Simulation summary

HSE06-D3(BJ)//r2SCAN+rVV10 with a ωB97M-V cluster correction gives the etch step (*O)(*Si)(*SiH)SiH + HCl(g) → (*Si)(*SiH)SiHCl + *OH (HCl breaking the Si-O back bond; O inserted in one of its back bonds) on H/Si(100)-(2×1) with H-Si-Si-H dimers (1.18 nm² surface cell) (remark: not checked against measurements) an E_ads = E(surface + reactant) − E(surface) − E(reactant) of -0.30 eV and a product energy relative to the separated reactants of 0.51 eV.
HSE06-D3(BJ)//r2SCAN+rVV10 gives the etch step (*N)2(*NH)SiH + HF(g) → (*N)2(*NH)SiF + H2(g) (HF replacing H) on (0001) face of beta-Si3N4 carrying 6.0 NH2 and 6.0 NH groups per square nanometer (1.50 nm² surface cell) (remark: not checked against measurements) an E_ads = E(surface + reactant) − E(surface) − E(reactant) of -0.54 eV, a reaction energy from separated reactants to separated products of -1.42 eV, a reaction energy from separated reactants to adsorbed products of -1.51 eV and a desorption energy of the gas-phase product of 0.08 eV.
r2SCAN+rVV10 gives the reaction O-H* + SiH2(NEt2)2 → O-SiH2(NEt2)* + HNEt2 (first ligand exchange) on hydroxylated HfO2 (monoclinic) (-111), 2.3 terminal + 2.3 bridging OH/nm^2 (1.31 nm² surface cell) (remark: not checked against measurements; the reference surface relaxed to a lower form) an adsorption energy before reaction, E(adsorbed) − E(separated) of -1.31 eV, a reaction energy from separated reactants to separated products of -0.26 eV and a best-site reaction energy including product desorption, from separated reactants to separated products (best of the sites found) of -1.56 eV.
rev-vdW-DF2//r2SCAN+rVV10 gives the reaction O-SiCl3* + NH3 → O-SiCl2(NH2)* + HCl (co-reactant's ligand exchange; following O-H* + SiCl4 → O-SiCl3* + HCl; the grafted Si is bonded to one O of the surface) on α-cristobalite SiO2(101) with 4.9 single silanols per nm² (1.63 nm² cell) (remark: not checked against measurements; that state lies past the path's highest saddle) an adsorption energy before reaction, E(adsorbed) − E(separated) of -0.65 eV.